WCu₄Al₃ (P4/mmm) by r²SCAN+SOC → density of electronic states g(E) within roughly 0.2 eV on either side of the Fermi level 0.223 states/eV per atom